Calculated properties

Ac₂S₂Te [P3̄m1] was studied in PET-OMat-S (machine-learned potential), where its shear modulus (VRH average) equals 19.71 GPa, its aggregate Young's modulus Y (VRH) equals 52.17 GPa, its elastic stiffness constant C11 equals 75.76 GPa, its elastic stiffness constant C12 equals 43.07 GPa, its elastic stiffness constant C13 equals 37.65 GPa and its elastic stiffness constant C33 equals 60.49 GPa.
Ta₂CrMo [P4/mmm] was studied in MACE-MPA-0 (machine-learned potential), where its shear modulus (VRH average) equals 95.43 GPa, its aggregate Young's modulus Y (VRH) equals 256.0 GPa, its elastic stiffness constant C11 equals 395.2 GPa, its elastic stiffness constant C12 equals 257.4 GPa, its elastic stiffness constant C13 equals 163.0 GPa and its elastic stiffness constant C33 equals 460.7 GPa.
Ti₇Te [Fm3̄m] was studied in MACE-MPA-0 (machine-learned potential), where its shear modulus (VRH average) equals 31.02 GPa, its aggregate Young's modulus Y (VRH) equals 85.53 GPa, its elastic stiffness constant C11 equals 126.3 GPa, its elastic stiffness constant C12 equals 112.8 GPa, its elastic stiffness constant C44 equals 74.29 GPa and its ν_H equals 0.379.
Within PET-MAD-S 1.6 (machine-learned potential), Cu2HgSiSe2Te2 [Ama2] is found to have a shear modulus (VRH average) of 21.45 GPa, an aggregate Young's modulus Y (VRH) of 57.04 GPa, an ω_max(Γ) of the simulation cell of 360.2 cm^-1, an energy per atom referenced to the Fmm2 atomic arrangement of 35.80 meV/atom, a ν_H of 0.329 and a longitudinal sound velocity v_l (polycrystalline) of 3.660 km/s.